2H-AlN, Ti–Hf defect pair (Ti_Al–Hf_Al), charge -1, spin 3/2, about C1 symmetry, nucleus: Al with 4 N at 1.82 to 1.91 Å, 3.18 Å from the atom with the most spin by DD-PBE0 on HSE06 geometries (remark: the ground state is unsure; the isotropic part lacks core polarization) -> isotropic ²⁷Al hyperfine coupling a 12.4 MHz, axial ²⁷Al hyperfine coupling b (A∥ = a + 2b) 0.73 MHz
alpha-Al₂O₃ in R3̄c, #167, W interstitial, charge +2, spin 1, about S6 symmetry, nucleus: Al with 6 O at 1.82 to 2.00 Å, 3.71 Å from the atom with the most spin, mean of 6 alike by PBEsol on HSE06 geometries (remark: the isotropic part lacks core polarization) -> isotropic ²⁷Al hyperfine coupling a 5.70 MHz, axial ²⁷Al hyperfine coupling b (A∥ = a + 2b) 0.62 MHz